gaseous SnF2Cl, name: chlorodifluorotin / ωB97M-V//ωB97X-D3(BJ) / Sn 5s AO contribution to the ionized MO (vertical ionization) 36 % / Sn 5p AO contribution to the ionized MO (vertical ionization) 22 % / Cl 3p AO contribution to the ionized MO (vertical ionization) 20 % / F 2p AO contribution to the ionized MO (vertical ionization) 18 % / contribution from outside the free atoms' occupied shells to the orbital emptied by vertical ionisation 4 % / RMS radius of the orbital vacated by vertical ionization 1.9 angstrom
gaseous SnCl2(OiPr), name: dichloro(isopropoxo)tin / ωB97M-V//ωB97X-D3(BJ) / Sn 5s AO contribution to the ionized MO (vertical ionization) 27 % / Cl 3p AO contribution to the ionized MO (vertical ionization) 27 % / Sn 5p AO contribution to the ionized MO (vertical ionization) 23 % / O 2p AO contribution to the ionized MO (vertical ionization) 15 % / contribution from outside the free atoms' occupied shells to the orbital emptied by vertical ionisation 4 % / RMS radius of the orbital vacated by vertical ionization 2.1 angstrom